The (001) surface plane of γ-TiCu (5.9 Å thin film) was studied in DFT (PBEsol), where its mean density of states in a window of roughly ±0.2 eV centred on EF equals 2.405 states/eV per atom.
Within DFT (LDA), a 2D sheet of hafnium ditelluride (P-3m1) (N = 2 layers) is found to have a mean density of states in a window of roughly ±0.2 eV centred on EF of 0.288 states/eV per atom.
The (11-20) surface plane of LaY (P3m1) (3.7 Å thin film) was studied in DFT (PBE), where its mean density of states in a window of roughly ±0.2 eV centred on EF equals 2.635 states/eV per atom.
Within DFT (r2SCAN), the (100) surface plane of TiTaGe2Si2 (C2) (6.4 Å thin film) is found to have a mean density of states in a window of roughly ±0.2 eV centred on EF of 0.484 states/eV per atom.
Within DFT (PBEsol), the (001) surface of W4Mo3 (I4/mmm) (11.0 Å film) (remark: doubtful) is found to have a mean density of states in a window of roughly ±0.2 eV centred on EF of 0.859 states/eV per atom.
CoNiB2 (P21/m) was studied in DFT (PBEsol), where its mean density of states in a window of roughly ±0.2 eV centred on EF equals 0.467 states/eV per atom.
Within DFT (r2SCAN), Ru2CuAl6 (C2/m) is found to have a mean density of states in a window of roughly ±0.2 eV centred on EF of 0.191 states/eV per atom.
The (001) surface plane of ordered NiGe0.5Si0.5 (P21) (9.2 Å thin film) was studied in DFT (PBEsol), where its mean density of states in a window of roughly ±0.2 eV centred on EF equals 0.315 states/eV per atom.
Within DFT (PBEsol), GeSiC (P3m1) is found to have a mean density of states in a window of roughly ±0.2 eV centred on EF of 0.185 states/eV per atom.
TaW2Mo2 (C2/m) was studied in DFT (LDA), where its mean density of states in a window of roughly ±0.2 eV centred on EF equals 0.447 states/eV per atom.
Within DFT (LDA), the (11-20) surface plane of tantalum phosphide (P-6m2) (10.0 Å thin film) is found to have a mean density of states in a window of roughly ±0.2 eV centred on EF of 0.523 states/eV per atom.
Ag2Al5 (R-3m) was studied in DFT (r2SCAN), where its mean density of states in a window of roughly ±0.2 eV centred on EF equals 0.316 states/eV per atom.
Within DFT (PBE), the (10-10) surface plane of hafnium nitride (P63/mmc) (8.2 Å thin film) is found to have a mean density of states in a window of roughly ±0.2 eV centred on EF of 0.353 states/eV per atom.
Within DFT (PBEsol), the (10-10) surface plane of ordered W0.5Mo0.5N (P-3m1) (4.9 Å thin film) (remark: doubtful) is found to have a mean density of states in a window of roughly ±0.2 eV centred on EF of 0.446 states/eV per atom.
Hf2ZrSe3Te3 (Cm) was studied in DFT (LDA), where its mean density of states in a window of roughly ±0.2 eV centred on EF equals 0.239 states/eV per atom.
Within PW91, the (001) surface plane of C11b niobium disilicide (16.3 Å thin film) is found to have a mean density of states in a window of roughly ±0.2 eV centred on EF of 0.326 states/eV per atom.